| crystal | space group | experiment | functional | remark | E$_{form}$ [eV atom⁻¹] |
|---|---|---|---|---|---|
| tetragonal MgSnO$_3$ | P4mm | - | MACE-MPA-0+D3(BJ) (machine-learned potential) | - | -1.95 |
| In7GaP5As3 | P3m1 | - | SOGGA | - | -0.16 |
| orthorhombic AgS$_2$TaO$_7$ | Cmcm | - | rev-vdW-DF2 | - | -1.66 |
| rhombohedral Ta$_4$B$_3$P | R-3m | - | PET-MAD-S 1.6 (machine-learned potential) | - | -0.74 |
| SrCdO2 | P4/mmm | - | LDA | doubtful: it includes the strain energy of another functional's geometry | -2.09 |
| boron carbide (B$_{13}$C$_2$) | - | - | r²SCAN | - | -0.11 |
| MnRu2Zn | R-3m | - | r²SCAN | - | -0.04 |
| orthorhombic Sb$_2$O$_5$ | Pbam | Sb2O5 (C2/c): formation enthalpy -229.6 kcal/mol (calorimetry) | TM | - | -1.40 |
| TaMoN2 | Pmma | - | PET-OMAD-S (machine-learned potential) | - | -0.86 |
| tetragonal FePdMg$_2$N | P4/mmm | - | MACE-MPA-0 (machine-learned potential) | - | -0.38 |
| orthorhombic LiCaCl$_3$ | Cmc2$_1$ | - | PET-OMat-S (machine-learned potential) | doubtful: it includes the strain energy of another functional's geometry | -2.27 |
| Pt5Au | P4/mmm | - | vdW-DF-C09 | - | 0.03 |